Simulation summary

| compound | symmetry | case | functional | remark | result |
|---|---|---|---|---|---|
| 2H delafossite AlCuO$_{2}$ | - | -3% uniaxial strain along [1-100] | MS-B86bl | - | total energy per atom referenced to zero strain 8.393 meV atom⁻¹; uniaxial stress (tension positive) -8.599 GPa |
| Na3H2At | I4/mmm | +2% biaxial strain in the (001) plane | r²SCAN+rVV10 | - | atomic volume 21 Å3/atom |
| PtRbO$_{6}$Br | #149 | - | r²SCAN | doubtful: two programs disagree under PBEsol | harmonic mean of the directional hole effective masses 4.926 m₀ |
| ordered In$_{0.25}$Ga$_{0.75}$P$_{0.25}$As$_{0.75}$ | #25 | - | HSE06 | - | calculated band gap 1.2 eV |
| MoSbAs | C2/m | - | PET-MAD-S 1.6 (machine-learned potential) | - | formation energy per atom 0.0 eV atom⁻¹ |
| TaAs$_{2}$ | #181 | - | PBEsol | - | lowest optical-branch frequency at the BZ center (negative for an imaginary mode) 67.07 cm^-1 |
| Au$_{3}$RhHf$_{2}$ | #99 | -0.5% uniaxial strain along [110] | r²SCAN | - | strain averaged over the two transverse directions 0.122 % |
| ordered SrBr$_{0.75}$Cl$_{1.25}$ | #6 | +5.4% shear strain between [100] and [010] | HSE06 | - | calculated E$_{g}$^dir 6.172 eV |